Task: estimate the r2SCANh result for cubic Cu3 O3 Y1 in Im3̄.
Answer: calculated least direct gap 2.34 eV, density 5.92 g/cm³ and energy above competing phases 76 meV/atom